Calculated properties

formula  symmetry  functional  D(E) averaged from about 0.2 eV below to about 0.2 eV above E_F [states/eV per atom]
orthorhombic Mg2InN  Cmcm, No. 63  LDA  0.163